Relaxed structures from a DFT study of the aqueous equilibrium [Cr(CH3N5)(OH)(H2O)4]²⁺ ⇌ [Cr(CH3N5)(OH)2(H2O)3]⁺ + H⁺; ligand, in any protonation state: 5-aminotetrazolate

They can include metastable forms and fragments. Learned potentials proposed many of the starting structures.

A dissolved species (1 C, 1 Cr, 11 H, 5 N and 5 O atoms, charge +1, quartet), relaxed in B3LYP-D4 in a continuum of water:
23
pbc="F F F"
Cr -0.387 0.936 0.204
N -0.174 -2.031 -1.64
C 0.375 -2.005 -0.433
N 0.384 -0.958 0.413
N 1.063 -1.338 1.52
N 1.467 -2.54 1.411
N 1.051 -2.987 0.203
H -0.19 -2.884 -2.19
H -0.716 -1.189 -1.896
O -1.282 0.493 -1.408
O -1.836 0.648 1.366
O -0.9 2.951 0.139
O 0.855 1.444 1.827
O 1.258 1.461 -1.004
H 1.257 -3.936 -0.111
H -2.243 0.428 -1.298
H -2.469 -0.009 1.041
H -0.655 3.422 -0.675
H -1.85 3.116 0.268
H 1.17 0.639 2.284
H 0.428 1.991 2.508
H 2.143 1.29 -0.641
H 1.251 1.057 -1.888

A dissolved species (1 C, 1 Cr, 11 H, 5 N and 5 O atoms, charge +1, quartet), relaxed in B3LYP-D4 in a continuum of water:
23
pbc="F F F"
Cr 0.168 0.242 0.802
N -1.681 -0.077 -2.137
C -0.3 -0.261 -2.214
N 0.516 -0.079 -1.162
N 1.756 -0.364 -1.598
N 1.681 -0.722 -2.842
N 0.405 -0.668 -3.266
H -2.165 -0.506 -2.927
H -1.933 0.915 -2.098
O -1.738 -0.411 0.558
O -0.247 2.045 0.595
O -0.092 0.504 2.819
O 2.182 0.543 0.973
O 0.628 -1.758 1.201
H -2.411 0.13 1.005
H -1.977 -0.407 -0.419
H -0.102 2.388 -0.299
H -0.374 -0.261 3.348
H -0.646 1.254 3.096
H 2.601 0.282 0.122
H 2.448 1.464 1.141
H -0.101 -2.319 1.515
H 1.383 -1.934 1.786

A dissolved species (1 C, 1 Cr, 11 H, 5 N and 5 O atoms, charge +1, quartet), relaxed in B3LYP-D4 in a continuum of water:
23
pbc="F F F"
Cr -0.398 0.87 0.227
N -0.304 -2.161 -1.541
C 0.353 -2.085 -0.393
N 0.431 -1.005 0.409
N 1.2 -1.344 1.468
N 1.598 -2.549 1.373
N 1.085 -3.041 0.222
H -0.337 -3.025 -2.072
H -0.83 -1.313 -1.808
O -1.295 0.414 -1.38
O -1.82 0.497 1.401
O -0.982 2.865 0.178
O 0.776 1.393 1.897
O 1.243 1.431 -0.975
H 1.268 -4.001 -0.074
H -2.259 0.417 -1.282
H -2.438 -0.164 1.055
H -0.948 3.293 -0.695
H -1.886 3.005 0.507
H 1.456 2.072 1.752
H 1.246 0.605 2.237
H 1.012 1.703 -1.879
H 1.831 2.122 -0.629

A dissolved species (1 C, 1 Cr, 11 H, 5 N and 5 O atoms, charge +1, quartet), relaxed in B3LYP-D4 in a continuum of water:
23
pbc="F F F"
Cr 0.944 0.201 0.546
N -2.329 1.036 -0.569
C -1.792 -0.09 -1.019
N -0.569 -0.564 -0.716
N -0.424 -1.741 -1.367
N -1.465 -2.017 -2.047
N -2.339 -1.004 -1.852
H -1.718 1.616 0.026
H -3.239 1.349 -0.892
O -0.054 1.793 0.781
O 0.012 -0.8 2.084
O 2.375 0.627 1.701
O 1.85 1.008 -1.122
O 1.974 -1.559 0.04
H -3.257 -1.001 -2.299
H 0.081 2.219 1.641
H -0.948 -0.668 2.165
H 0.387 -0.582 2.955
H 2.342 1.532 2.044
H 2.82 0.936 -1.125
H 1.654 1.953 -1.24
H 2.277 -2.103 0.786
H 1.42 -2.139 -0.52

A dissolved species with 12 outer waters (1 C, 1 Cr, 35 H, 5 N and 17 O atoms, charge +1, quartet), relaxed in B3LYP-D4 in a continuum of water:
59
pbc="F F F"
Cr -0.163 0.369 0.048
N 1.255 -2.532 -1.237
C 1.335 -2.34 0.093
N 0.946 -1.245 0.764
N 1.22 -1.472 2.069
N 1.75 -2.623 2.225
N 1.85 -3.183 1.007
H 1.328 -3.497 -1.554
H 0.508 -1.945 -1.661
O -0.56 -0.556 -1.595
O -1.695 -0.296 1.005
O -1.295 1.924 -0.643
O 0.4 1.543 1.627
O 1.557 1.062 -0.866
H 2.063 -4.202 0.871
H -1.498 -0.783 -1.679
H -2.492 -0.221 0.447
H -0.928 2.425 -1.42
H -1.543 2.598 0.05
H 1.165 2.148 1.495
H 0.386 1.223 2.565
H 1.455 1.164 -1.841
H 1.937 1.896 -0.495
O -3.686 0.482 -1.043
H -2.94 1.118 -1.033
H -4.445 0.982 -0.707
O -0.85 -5.032 -0.079
H -0.938 -4.763 -1.005
H -1.099 -4.229 0.445
O 0.261 4.852 -0.268
H 0.114 4.408 -1.127
H -0.461 4.529 0.305
O 1.711 -5.843 0.501
H 2.139 -6.194 -0.295
H 0.775 -5.651 0.235
O -0.184 3.271 -2.684
H 0.27 2.513 -3.117
H -0.799 3.621 -3.347
O 0.798 0.778 -3.476
H 0.173 0.231 -2.924
H 1.567 0.184 -3.625
O 0.274 0.351 4.019
H 0.941 0.592 4.68
H 0.657 -0.407 3.52
O -2.383 1.47 2.926
H -1.689 1.352 3.596
H -2.14 0.795 2.231
O -1.928 3.632 1.308
H -2.096 2.923 1.986
H -2.776 4.087 1.191
O 2.94 -1.03 -3.291
H 2.553 -1.559 -2.565
H 3.134 -1.675 -3.988
O -1.627 -2.935 1.521
H -2.519 -3.14 1.836
H -1.644 -1.956 1.316
O 2.23 3.217 0.576
H 1.611 3.944 0.297
H 3.077 3.625 0.807

A dissolved species with 12 outer waters (1 C, 1 Cr, 35 H, 5 N and 17 O atoms, charge +1, quartet), relaxed in B3LYP-D4 in a continuum of water:
59
pbc="F F F"
Cr 0.644 -0.363 0.479
N -0.935 -0.791 -2.63
C 0.442 -0.978 -2.569
N 1.152 -0.828 -1.436
N 2.426 -1.097 -1.752
N 2.48 -1.41 -3.012
N 1.252 -1.347 -3.56
H -1.331 -1.188 -3.482
H -1.186 0.212 -2.567
O -1.276 -0.915 0.095
O 0.29 1.448 -0.002
O 0.212 0.054 2.418
O 2.608 -0.035 0.824
O 1.06 -2.304 1.024
H -1.978 -0.292 0.452
H -1.417 -0.996 -0.889
H 1.043 1.865 -0.471
H -0.196 -0.668 2.971
H -0.309 0.882 2.542
H 3.111 -0.392 0.062
H 2.892 0.93 0.92
H 0.242 -2.849 1.147
H 1.543 -2.381 1.892
O 3.382 2.471 0.934
H 2.89 2.987 1.591
H 3.017 2.748 0.057
O -2.53 -5.733 0.836
H -2.346 -6.012 -0.076
H -3.498 -5.748 0.904
O -1.362 2.043 -2.031
H -0.836 1.799 -1.221
H -2.291 2.163 -1.727
O 2.028 -2.593 3.517
H 2.566 -1.848 3.828
H 1.125 -2.416 3.861
O -1.111 2.371 1.989
H -1.025 3.287 2.289
H -0.53 2.254 1.179
O -0.695 -2.047 3.791
H -1.355 -1.986 4.498
H -1.085 -2.612 3.08
O -3.967 2.264 -1.063
H -4.601 1.769 -1.604
H -3.79 1.689 -0.282
O 0.249 4.089 -2.806
H -0.022 4.915 -2.378
H -0.438 3.422 -2.545
O -3.071 0.77 1.078
H -3.65 0.407 1.766
H -2.488 1.434 1.527
O -1.386 -3.339 1.506
H -1.824 -4.182 1.233
H -1.707 -2.631 0.915
O 3.742 1.329 -3.459
H 3.496 0.386 -3.505
H 3.615 1.661 -4.361
O 2.31 2.766 -1.537
H 2.777 2.247 -2.231
H 1.639 3.317 -2.006
